At the r2SCAN+U level, Ba2NbMoO6 in Fm-3m shows a calculated density of 6.67 g/cm^3 and an energy above the lowest-energy combination of other phases of -66 meV/atom.